- gaseous MnEt(CO)5, name: pentacarbonyl(ethyl)manganese: B2GP-PLYP-D3(BJ)//ωB97X-D3(BJ) (remark: not checked against measurements; the double hybrid and the other functionals disagree) first vertical ionization energy 9.36 eV
- gaseous HfCl2(OiPr), name: dichloro(isopropoxo)hafnium: CCSD(T)//ωB97X-D3(BJ) (remark: not checked against measurements) first vertical ionization energy 7.24 eV, IP_ad 6.99 eV, vertical electron affinity EA_v 1.00 eV, adiabatic electron affinity 1.06 eV, anion vertical electron detachment energy (VEDE) 1.14 eV
- gaseous AsMe2(OtBu), name: (tert-butoxy)dimethylarsine: B2GP-PLYP-D3(BJ)//ωB97X-D3(BJ) (remark: not checked against measurements) first vertical ionization energy 8.46 eV, IP_ad 7.88 eV
- gaseous Cr(CO)4(PMe3), name: tetracarbonyl(trimethylphosphine)chromium: ωB97M-V//ωB97X-D3(BJ) (remark: not checked against measurements; the double hybrid and the other functionals disagree) first vertical ionization energy 7.00 eV, vertical electron affinity EA_v 1.08 eV
- gaseous Cu(OH)(iPr-amd), name: (N,N'-diisopropylacetamidinato)(hydroxo)copper: r2SCAN-D4//ωB97X-D3(BJ) (remark: not checked against measurements) first vertical ionization energy 7.21 eV, IP_ad 7.00 eV, VDE of the anion after isomerisation 2.57 eV
- gaseous Mg(EtCp)(NH2), name: amido(ethylcyclopentadienyl)magnesium: PBE0-D3(BJ)//ωB97X-D3(BJ) (remark: not checked against measurements) first vertical ionization energy 7.76 eV, IP_ad 7.78 eV
- gaseous SeCl(NHtBu), name: (tert-butylamido)chloroselenium: ωB97M-V//ωB97X-D3(BJ) (remark: not checked against measurements) first vertical ionization energy 8.68 eV, adiabatic EA with the anion optimized to a complex of weakly interacting fragments 1.86 eV
- gaseous V(SiMe3)Cl3, name: trichloro(trimethylsilyl)vanadium: r2SCAN-D4//ωB97X-D3(BJ) (remark: not checked against measurements) first vertical ionization energy 7.91 eV, adiabatic ionisation energy to the rearranged cation 6.75 eV, vertical electron affinity EA_v 2.28 eV, adiabatic electron affinity 2.91 eV, anion vertical electron detachment energy (VEDE) 3.25 eV
- gaseous Co(MeCp)(C4H6), name: (butadiene)(methylcyclopentadienyl)cobalt: PBE0-D3(BJ)//ωB97X-D3(BJ) (remark: not checked against measurements; the double hybrid and the other functionals disagree) first vertical ionization energy 6.57 eV, IP_ad 6.24 eV
- gaseous IrCp(CO), name: carbonyl(cyclopentadienyl)iridium: CCSD(T)//ωB97X-D3(BJ) (remark: not checked against measurements; a ground state's spin is unsure) first vertical ionization energy 7.17 eV, IP_ad 6.94 eV, vertical electron affinity EA_v 1.43 eV, adiabatic electron affinity 1.72 eV
- gaseous TiH(iPr)3, name: hydridotriisopropyltitanium: B2GP-PLYP-D3(BJ)//ωB97X-D3(BJ) (remark: not checked against measurements; spin-contaminated) first vertical ionization energy 8.44 eV
- gaseous CoFCl(tmeda), name: chlorofluoro(tetramethylethylenediamine)cobalt: r2SCAN-D4//ωB97X-D3(BJ) (remark: not checked against measurements) first vertical ionization energy 7.17 eV, IP_ad 6.90 eV, adiabatic EA with the anion optimized to a complex of weakly interacting fragments 0.42 eV, negative-ion vertical detachment energy (ion made up of loosely held fragments) 2.60 eV
- gaseous MnCp(CO)(OH2), name: aqua(carbonyl)(cyclopentadienyl)manganese: B2GP-PLYP-D3(BJ)//ωB97X-D3(BJ) (remark: not checked against measurements; a ground state's spin is unsure; spin-contaminated) first vertical ionization energy 5.76 eV, IP_ad 5.18 eV, vertical electron affinity EA_v 0.11 eV, adiabatic EA with the anion optimized to a complex of weakly interacting fragments 0.64 eV
- gaseous SbMe2(tBu), name: (tert-butyl)dimethylantimony: B2GP-PLYP-D3(BJ)//ωB97X-D3(BJ) (remark: not checked against measurements) first vertical ionization energy 7.99 eV, IP_ad 7.52 eV
- gaseous Cr(CO)4(NH3), name: amminetetracarbonylchromium: B2GP-PLYP-D3(BJ)//ωB97X-D3(BJ) (remark: not checked against measurements; the double hybrid and the other functionals disagree; this method's vertical and adiabatic electronic energies are in an impossible order, so at least one is poor) first vertical ionization energy 8.30 eV
- gaseous ScEt2(OH), name: diethyl(hydroxo)scandium: CCSD(T)//ωB97X-D3(BJ) (remark: not checked against measurements) first vertical ionization energy 8.04 eV, IP_ad 7.35 eV, EA_ad (rearranged anion structure) 0.40 eV, VDE of the anion after isomerisation 0.82 eV
- gaseous Sb(NCO)3, name: tris(isocyanato)antimony: r2SCAN-D4//ωB97X-D3(BJ) (remark: not checked against measurements) first vertical ionization energy 10.02 eV, IP_ad 9.70 eV, vertical electron affinity EA_v 0.57 eV, adiabatic electron affinity 1.93 eV, anion vertical electron detachment energy (VEDE) 3.55 eV
- gaseous Sc(SMe)3, name: tris(methanethiolato)scandium: r2SCAN-D4//ωB97X-D3(BJ) (remark: not checked against measurements) first vertical ionization energy 8.20 eV, adiabatic ionisation energy to the rearranged cation 7.81 eV, vertical electron affinity EA_v 0.79 eV, adiabatic electron affinity 1.12 eV, anion vertical electron detachment energy (VEDE) 1.21 eV
- gaseous TeH(hmds), name: (bis(trimethylsilyl)amido)hydridotellurium: B2GP-PLYP-D3(BJ)//ωB97X-D3(BJ) (remark: not checked against measurements) first vertical ionization energy 7.95 eV, IP_ad 7.17 eV, adiabatic electron affinity 0.96 eV, anion vertical electron detachment energy (VEDE) 2.27 eV
- gaseous B(NH2)(NHtBu)2, name: aminobis(tert-butylamino)borane: PBE0-D3(BJ)//ωB97X-D3(BJ) first vertical ionization energy 7.64 eV
- gaseous NbCl5(thf), name: pentachloro(tetrahydrofuran)niobium: PBE0-D3(BJ)//ωB97X-D3(BJ) (remark: not checked against measurements) first vertical ionization energy 9.93 eV, IP_ad 9.24 eV, vertical electron affinity EA_v 2.43 eV, adiabatic electron affinity 2.79 eV, anion vertical electron detachment energy (VEDE) 3.00 eV